At the optB88-vdW level, ScBN2 in Pmm2 (on the lattice of AlBN2) shows a density of states within about 0.4 eV of the Fermi level of 0.104 states/eV per atom.
According to MACE-MPA-0 (machine-learned potential), HfSiC2 in P63mc, hexagonal (remark: doubtful: it relaxed to a cell whose proportions differ from the given one's by over 8%; without LO-TO splitting) has a highest zone-center phonon of 684 cm⁻¹.
At the PBEsol level, BST 50/50 in Amm2, orthorhombic (+2.4% biaxial strain parallel to (001)) shows a longest distance from O to its first shell of neighbours of 2.103 Å and a strain normal to the (001) plane of -1.228 %.
According to PBEsol, GeSiCSn in P3m1, trigonal has a formation energy of 0.39 eV per atom.
According to SevenNet-0 (machine-learned potential), ScInO3 in Pm-3m, cubic has a bulk modulus of 124 GPa.
According to SevenNet-l3i5 (machine-learned potential), SrPbTi2O6 in I-42m, tetragonal has a formation energy of -2.72 eV per atom.
According to EAM (force field), Ni2Cu3 in C2/m, monoclinic has a volume of 11.6 Å³ per atom.
At the PBE+D3(BJ) level, Bi2SbSe3 in P3m1 shows a volume of 28.3 Å³ per atom.
At the LDA level, CuSbCl4 in C2/m, monoclinic shows a volume of 22.8 Å³ per atom.
At the r²SCAN level, InAl5N6 in Cm, monoclinic shows an electron effective mass of 0.30 electron masses.
At the PET-OMAD-S (machine-learned potential) level, LaLuAl2O6 in R32 (+1% biaxial strain in the (0001) plane) shows an energy relative to the unstrained cell of 2.959 meV/atom and a mean in-plane stress, positive in tension of 4.498 GPa.
At the vdW-DF-cx level, MoCoSi4 in R-3m shows a density of states within about 0.2 eV of the Fermi level of 0.415 states/eV per atom.